{"formula": "KB3CN2", "sg": "Cmcm", "xc": "r2SCAN", "magnetic moment [μB per atom]": 0.00}
{"formula": "Hf2B3Bi", "sg": "P-3m1", "xc": "r2SCAN", "magnetic moment [μB per atom]": 0.00}
{"formula": "SiOS", "sg": "C2", "xc": "r2SCAN", "magnetic moment [μB per atom]": 0.00}
{"formula": "Sc3TiRh4BiTe3", "sg": "P-43m", "xc": "r²SCAN+rVV10", "magnetic moment [μB per atom]": 0.00}
{"formula": "Ge2Te3", "sg": "R-3m", "xc": "r²SCAN+D4", "magnetic moment [μB per atom]": 0.00}
{"formula": "RuTa2O6", "sg": "P42/mnm", "xc": "r²SCAN+U", "magnetic moment [μB per atom]": 0.00}
{"formula": "Hg2CdSe3", "sg": "Cc", "xc": "r²SCAN+rVV10", "magnetic moment [μB per atom]": 0.00}
{"formula": "Rb2CeO3", "sg": "C2/m", "xc": "r2SCAN", "magnetic moment [μB per atom]": 0.00}
{"formula": "KAu5", "sg": "P6/mmm", "xc": "PBEsol", "magnetic moment [μB per atom]": 0.00}
{"formula": "ScZr3C2", "sg": "P-3m1", "xc": "r2SCAN", "magnetic moment [μB per atom]": 0.00}
{"formula": "MgV4O10", "sg": "P-1", "xc": "r²SCAN+U", "remark": "the magnetic order is undecided", "magnetic moment [μB per atom]": 0.13}
{"formula": "CoTaTe2", "sg": "Pmna", "xc": "r²SCAN+rVV10", "magnetic moment [μB per atom]": 0.00}
{"formula": "Mg3Sc2Al8Te8S10", "sg": "R-3m", "xc": "HSE06+D3", "magnetic moment [μB per atom]": 0.00}
{"formula": "KCa4Hg2TlC16", "sg": "P-3m1", "xc": "r²SCAN+rVV10", "magnetic moment [μB per atom]": 0.00}
{"formula": "Zr2Ni3Si5", "sg": "Ibam", "xc": "r2SCAN", "magnetic moment [μB per atom]": 0.00}
{"formula": "Ag3InF6", "sg": "P21/c", "xc": "r²SCAN+rVV10", "magnetic moment [μB per atom]": 0.00}
{"formula": "Ta6AlBi", "sg": "P4/mmm", "xc": "r2SCAN", "magnetic moment [μB per atom]": 0.00}
{"formula": "Co2Pt3O8", "sg": "R-3m", "xc": "r²SCAN+U", "magnetic moment [μB per atom]": 0.00}
{"formula": "ZnBeAlPN4", "sg": "Pc", "xc": "r2SCAN", "magnetic moment [μB per atom]": 0.00}
{"formula": "SrMg2N2", "sg": "Pnma", "xc": "HSE06", "magnetic moment [μB per atom]": 0.00}
{"formula": "Ti4Sn11MoO32", "sg": "Fmmm", "xc": "r²SCANh", "remark": "the magnetic order is undecided", "magnetic moment [μB per atom]": 0.04}
{"formula": "Pd3Cu21Ag2Au10", "sg": "C2/m", "xc": "r2SCAN", "magnetic moment [μB per atom]": 0.00}
{"formula": "NiAuZn", "sg": "P4mm", "xc": "r²SCAN+rVV10", "magnetic moment [μB per atom]": 0.00}
{"formula": "Tm4MgC2S2Br2", "sg": "P-3m1", "xc": "r²SCAN+rVV10", "remark": "4f moments left out", "magnetic moment [μB per atom]": 0.00}
{"formula": "hexagonal tungsten disilicide", "xc": "HSE06", "magnetic moment [μB per atom]": 0.00}
{"formula": "BaPt3O4", "sg": "Pm-3n", "xc": "r2SCAN", "magnetic moment [μB per atom]": 0.00}
{"formula": "InZr2N3", "sg": "R-3m", "xc": "r2SCAN", "magnetic moment [μB per atom]": 0.00}
{"formula": "CaGa2SiO6", "sg": "P-1", "xc": "r2SCAN", "magnetic moment [μB per atom]": 0.00}
{"formula": "2H-LiNbSe2", "sg": "P63/mmc", "xc": "r²SCAN+rVV10", "magnetic moment [μB per atom]": 0.00}
{"formula": "Rb3La2AuS4", "sg": "P21/c", "xc": "r²SCANh", "magnetic moment [μB per atom]": 0.00}
{"formula": "TlSmS2", "sg": "R-3m", "xc": "r²SCAN+rVV10", "remark": "4f moments left out", "magnetic moment [μB per atom]": 0.00}
{"formula": "HgSCl", "sg": "C2/m", "xc": "r²SCAN+rVV10", "magnetic moment [μB per atom]": 0.00}